Simulation summary

DD-RSH-CAM gives Br on F's site in orthorhombic YF3 in Pnma (on the 4c site with 3 Y + 8 F neighbours at a mean 2.63 Å) (remark: the carriers may be the host's own; a charge may not be stable; the host's gap may be too wide) a (4+/2+) defect level above the top of the valence band of 3.58 eV, a (4+/2+) defect level below the bottom of the conduction band of 9.94 eV, a (0/2-) defect level above the top of the valence band of 11.94 eV, a (0/2-) defect level below the bottom of the conduction band of 1.58 eV, a (2-/3-) defect level above the top of the valence band of 11.94 eV and a (2-/3-) defect level below the bottom of the conduction band of 1.58 eV. rev-vdW-DF2 gives an adatom of Al on free-standing monolayer SnS (puckered) (remark: the same atoms are lower as another defect; an unsure charge correction; such values missed their lab check) a (-/2-) defect level above the top of the valence band of 2.11 eV, a (-/2-) defect level below the bottom of the conduction band of -0.60 eV and a vacuum-referenced (-1/-2) charge transition level of -2.68 eV. HSE06 predicts that the Si_Ga–Cd_Ga center in wurtzite GaN in P63mc (lowest-energy configuration for each charge state) (remark: not checked against measurements) has a (+/0) defect level above the top of the valence band of 0.16 eV, a pressure dependence of the (+1/0) level above E_V, d(E_T − E_V)/dP of -4 meV/GPa and a pressure derivative of the (+1/0) level depth below the conduction-band minimum of 42 meV/GPa. HSEsol predicts that Ca_La in rhombohedral perovskite LaAlO3 (lowest-energy configuration for each charge state) (remark: not checked against measurements) has an acceptor ionization energy (0/-) of 0.24 eV. r2SCAN predicts that the Si_C–Ga_Si center in 4H-SiC (lowest-energy configuration for each charge state) (remark: the pair may not be bound; not checked against measurements) has an acceptor ionization energy (0/-) of 1.15 eV, a pressure dependence of the (0/-1) level above E_V, d(E_T − E_V)/dP of 8 meV/GPa and a pressure derivative of the (0/-1) level depth below the conduction-band minimum of -6 meV/GPa. HSE06 predicts that interstitial Ru in α-SnO in P4/nmm (remark: an unsure finite-size correction; a lower state may be missing; less sure for a partly filled d or f shell; a charge may not be stable; this method missed its lab check) has a (2+/+) defect level above the top of the valence band of 0.18 eV, a (2+/+) defect level below the bottom of the conduction band of 0.15 eV and a donor ionization energy (+/0) of 0.01 eV. r²SCAN+rVV10 with HSE06 band edges predicts that Zn_i in zinc-blende CdTe (remark: a lower state may be missing; spin-orbit coupling matters here, and is left out) has a (2+/0) defect level above the top of the valence band of 1.17 eV and a (2+/0) defect level below the bottom of the conduction band of 0.41 eV. r2SCAN gives the Ti_Hf–F_O center in monoclinic HfO2 (O site with Hf coordination number 3 and average bond distance 2.08 Å, supercell moment 0 μB for charge +1, 1 μB for charge 0, metastable atomic arrangement for charge 0) (remark: this method missed its lab check) a (+/0) defect level above the top of the valence band of 2.94 eV and a donor ionization energy (+/0) of 1.65 eV. HSE06 gives a vacancy of Ge next to interstitial O in zinc-blende SiGe in F-43m (an ordered alloy, net spin 0 μB at charge 0 and 1 μB at charge -1, in a metastable form at charge -1) an acceptor ionization energy (0/-) of 0.65 eV and a (0/-) defect level below the bottom of the conduction band of 0.44 eV. r²SCAN+rVV10 with HSE06 band edges predicts that Si_i in GeAsSe in Pnna (remark: a lower state may be missing; a charge may not be stable) has a (-/2-) defect level above the top of the valence band of 1.64 eV and a (-/2-) defect level below the bottom of the conduction band of 0.63 eV. HSE06 gives Cl_i in GaAl3P4 in P-43m (alloy with ordered site occupancies) (remark: a lower state may be missing; this method missed its lab check) a (+/-) defect level above the top of the valence band of 1.37 eV and a (+/-) defect level below the bottom of the conduction band of 0.94 eV. HSE06 gives a Bi-on-Al substitution in Al₇BN₈ in Cm, No. 8 (chemically ordered alloy, 4b site, 4 N neighbors, mean bond length 1.88 Å) (remark: spin-orbit coupling matters here, and is left out; a charge may not be stable; the host's gap may be too narrow) an acceptor ionization energy (0/-) of 4.38 eV and a (0/-) defect level below the bottom of the conduction band of 0.66 eV. DD-PBE0 on r²SCAN geometries predicts that an extra Ni atom in amorphous SiO2 with one OH group to six Si (mean over cells' lowest sites) (remark: not checked against measurements; the glass is a bond-switching model) has a (2+/+) defect level above the top of the valence band of 5.16 eV, a (+/0) defect level above the top of the valence band of 6.21 eV and an acceptor ionization energy (0/-) of 8.49 eV. DD-r²SCAN predicts that the Y_Zr–N_O center in m-ZrO2 (lowest-energy configuration for each charge state) (remark: its two charges lie on unlike sites or axes; not checked against measurements) has a (4+/3+) defect level above the top of the valence band of 1.06 eV, a pressure dependence of the (+4/+3) level above E_V, d(E_T − E_V)/dP of -27 meV/GPa and a pressure derivative of the (+4/+3) level depth below the conduction-band minimum of 29 meV/GPa. r²SCAN+rVV10 with HSE06 band edges gives Si_Cd in Mg3CdTe4 in P-43m (alloy with ordered site occupancies) (remark: spin-orbit coupling matters here, and is left out; a charge may not be stable; the host's gap may be too narrow) an acceptor ionization energy (0/-) of 2.68 eV and a (0/-) defect level below the bottom of the conduction band of 0.07 eV. DD-r²SCAN gives the V_F–La_Ca center in alpha-CaF2 (lowest-energy configuration for each charge state) (remark: not checked against measurements) a (+/0) defect level above the top of the valence band of 10.19 eV, a pressure dependence of the (+1/0) level above E_V, d(E_T − E_V)/dP of 20 meV/GPa and a pressure derivative of the (+1/0) level depth below the conduction-band minimum of 51 meV/GPa. dielectric-dependent range-separated hybrid r²SCAN predicts that an adatom of Nb on free-standing monolayer 2H-WS2 (remark: such values missed their lab check) has a (2+/+) defect level above the top of the valence band of 0.29 eV, a (2+/+) defect level below the bottom of the conduction band of 2.64 eV and a vacuum-referenced (+2/+1) charge transition level of -6.14 eV. DD-RSH-CAM gives Be on Hf's site in HfZrO4 in Cmmm a (2+/+) defect level above the top of the valence band of 1.79 eV and a (2+/+) defect level below the bottom of the conduction band of 4.73 eV. HSE06 predicts that Ge on C's site next to Mg on C's site in C in Fd-3m (net spin 1 μB at charge -1 and 0 μB at charge -2) (remark: it has rearranged away from the named sites; the pair isn't bound at some charges) has a (-/2-) defect level above the top of the valence band of 4.89 eV and a (-/2-) defect level below the bottom of the conduction band of 0.41 eV. DD-RSH-CAM gives Ag_C in Si2CN4 in Aea2 (remark: less sure for a partly filled d or f shell) a (2-/3-) defect level above the top of the valence band of 4.66 eV and a (2-/3-) defect level below the bottom of the conduction band of 2.80 eV. HSE06 gives F on O's site next to Hf on Si's site in alpha-quartz SiO2 in P3221 (in its lowest form at each charge) (remark: not checked against measurements) a (+/-) defect level above the top of the valence band of 5.12 eV, a pressure dependence of the (+1/-1) level above E_V, d(E_T − E_V)/dP of 76 meV/GPa and a pressure derivative of the (+1/-1) level depth below the conduction-band minimum of 29 meV/GPa. r²SCAN+rVV10 with HSE06 band edges + a hydrogenic model with r²SCAN's band mass gives K_i in trigonal Te in P3121 (remark: an unsure finite-size correction; a lower state may be missing; spin-orbit coupling matters here, and is left out; this method missed its lab check) a (+/0) defect level above the top of the valence band of 0.61 eV and a donor ionization energy (+/0) of 0.00 eV. DD-r²SCAN gives the B_Si–Al_Si center in HfSiO4 in I41/amd (lowest-energy configuration for each charge state) (remark: not checked against measurements) an acceptor ionization energy (0/-) of 1.75 eV, a pressure dependence of the (0/-1) level above E_V, d(E_T − E_V)/dP of -22 meV/GPa and a pressure derivative of the (0/-1) level depth below the conduction-band minimum of 46 meV/GPa. G₀W₀@r²SCAN + r²SCAN relaxation energies gives Ir_Ga in Ga7AlAs8 in F-43m (ordered compound, not a random alloy, Wyckoff site 4a, 4 × As at d_avg = 2.46 Å) (remark: spin-orbit coupling matters here, and is left out; less sure for a partly filled d or f shell; a charge may not be stable; not converged with the cell's size; not checked against measurements) a (2+/+) defect level above the top of the valence band of 0.19 eV.